Calculated properties

A freestanding sheet of SnSSe was studied in GGA-PBEsol, where its lowest optical phonon at the zone centre (negative if imaginary) equals -104.5 cm⁻¹.
FeMnSb (P-62m, hexagonal) was studied in PET-OMat-S (machine-learned potential), where its lowest optical phonon at the zone centre (negative if imaginary) equals 52.69 cm⁻¹.
Within GGA-PBE, tungstia (P4/nmm, tetragonal) (-1.5% biaxial strain in the (110) plane) is found to have a lowest optical phonon at the zone centre (negative if imaginary) of -219.2 cm⁻¹.
A freestanding sheet of molybdenum(IV) selenide (+1.2% uniaxial strain in its plane, at right angles to a shortest lattice vector) was studied in PET-OMat-S (machine-learned potential), where its lowest optical phonon at the zone centre (negative if imaginary) equals 161.3 cm⁻¹.
zirconium titanate (Cmmm, orthorhombic) (+1.5% uniaxial strain along [001], other dimensions held) was studied in rigid-ion Morse (force field), where its lowest optical phonon at the zone centre (negative if imaginary) equals 178.9 cm⁻¹.
beta-platinic oxide was studied in PET-OMat-S (machine-learned potential), where its lowest optical phonon at the zone centre (negative if imaginary) equals 170.8 cm⁻¹.
nickel disilicide (Fm-3m, cubic) was studied in GGA-PBE, where its lowest optical phonon at the zone centre (negative if imaginary) equals 296.8 cm⁻¹.
Within PET-MAD-S 1.6+D3(BJ) (machine-learned potential), AlY5As6 (P-6m2, hexagonal) is found to have a lowest optical phonon at the zone centre (negative if imaginary) of 35.76 cm⁻¹.
wurtzite SiGe (P63mc) (-2.25% uniaxial strain along [1-100]) was studied in GGA-PBEsol, where its lowest optical phonon at the zone centre (negative if imaginary) equals 66.65 cm⁻¹.
Within GGA-PBEsol, LiC (Immm, orthorhombic) (-2.4% biaxial strain in the (001) plane) is found to have a lowest optical phonon at the zone centre (negative if imaginary) of 275.4 cm⁻¹, a mean electronic relative permittivity of 3.492 and a long-wavelength refractive index (mean over directions) of 1.869.
Within SevenNet-0 (machine-learned potential), Nb3Hf2N5 (I4/mmm, tetragonal) is found to have a lowest optical phonon at the zone centre (negative if imaginary) of -35.03 cm⁻¹.
RbAgBrI (R3m) was studied in MACE-MPA-0 (machine-learned potential), where its lowest optical phonon at the zone centre (negative if imaginary) equals 19.03 cm⁻¹.
Within PET-OMat-S+D3(BJ) (machine-learned potential), indium(II) telluride (P-6m2, hexagonal) (+1.5% biaxial strain in the (0001) plane) is found to have a lowest optical phonon at the zone centre (negative if imaginary) of 19.08 cm⁻¹.
PtRu2Nb (Fm-3m, cubic) was studied in PET-MAD-S 1.6 (machine-learned potential), where its lowest optical phonon at the zone centre (negative if imaginary) equals 128.8 cm⁻¹.
Within GFN1-xTB (tight binding), titanium disulphide (P-3m1, trigonal) (+2.4% uniaxial strain along [1-100], other dimensions held) (remark: doubtful: it relaxed to a cell whose proportions differ from the given one's by over 8%) is found to have a lowest optical phonon at the zone centre (negative if imaginary) of 218.0 cm⁻¹.
TaGaC2 (P6_3mc, hexagonal) was studied in PET-OMat-S (machine-learned potential), where its lowest optical phonon at the zone centre (negative if imaginary) equals 65.10 cm⁻¹.
Within SevenNet-l3i5 (machine-learned potential), paraelectric lithium metatantalate is found to have a lowest optical phonon at the zone centre (negative if imaginary) of -148.4 cm⁻¹.
Within CHGNet 0.3.0 (machine-learned potential), La2TiNiO6 (P4/mmm) is found to have a lowest optical phonon at the zone centre (negative if imaginary) of -27.56 cm⁻¹.
SnCSi6 (R3m, rhombohedral) was studied in GFN1-xTB (tight binding), where its lowest optical phonon at the zone centre (negative if imaginary) equals 68.02 cm⁻¹.
Within GGA-PBEsol, Si2GeN4 (P2_1/m, monoclinic) (+2% uniaxial strain along [010], other dimensions held) is found to have a lowest optical phonon at the zone centre (negative if imaginary) of 133.5 cm⁻¹.
Within PET-MAD-S 1.6+D3(BJ) (machine-learned potential), K2Au2I3Cl3 (Fmm2) is found to have a lowest optical phonon at the zone centre (negative if imaginary) of -53.68 cm⁻¹.
Within PET-OMAD-S (machine-learned potential), GaTlPAs (R3m, rhombohedral) (on the lattice of InGaPAs) is found to have a lowest optical phonon at the zone centre (negative if imaginary) of 38.13 cm⁻¹.
Within PET-MAD-S 1.6 (machine-learned potential), Mo2WReO12 (Imm2, orthorhombic) is found to have a lowest optical phonon at the zone centre (negative if imaginary) of -91.93 cm⁻¹.
fluorite-type lanthanum dihydride (Fm-3m, cubic) (+0.75% uniaxial strain along [001]) was studied in PET-OMAD-S (machine-learned potential), where its lowest optical phonon at the zone centre (negative if imaginary) equals 596.8 cm⁻¹.
Al2GaIn2P5 (R3m, rhombohedral) (+3.6% uniaxial strain along [1-100]) was studied in GGA-PBEsol, where its lowest optical phonon at the zone centre (negative if imaginary) equals 41.59 cm⁻¹.
Within GGA-PBE, Li2ClF (P4/mmm) (+1.5% uniaxial strain along [100]) is found to have a lowest optical phonon at the zone centre (negative if imaginary) of -255.6 cm⁻¹, a mean electronic relative permittivity of 2.527 and a long-wavelength refractive index (mean over directions) of 1.590.
Mo2WTa (P2/m, monoclinic) was studied in EAM (force field), where its lowest optical phonon at the zone centre (negative if imaginary) equals 107.9 cm⁻¹.
Within PBE+D3(BJ), NbTiS4 (P-6m2) is found to have a lowest optical phonon at the zone centre (negative if imaginary) of 26.51 cm⁻¹.
graphite (carbon) (P6_3/mmc, hexagonal) (+2% biaxial strain in the (0001) plane) was studied in GFN1-xTB (tight binding), where its lowest optical phonon at the zone centre (negative if imaginary) equals 10.02 cm⁻¹.
Within GFN1-xTB (tight binding), B20 CoSi (P213) (+0.5% biaxial strain in the (111) plane) is found to have a lowest optical phonon at the zone centre (negative if imaginary) of 164.2 cm⁻¹.
Within MACE-MPA-0 (machine-learned potential), cadmium tin nitride (R3m, rhombohedral) is found to have a lowest optical phonon at the zone centre (negative if imaginary) of 67.87 cm⁻¹.
Al3In (I4/mmm) was studied in PET-OMat-S (machine-learned potential), where its lowest optical phonon at the zone centre (negative if imaginary) equals 121.0 cm⁻¹.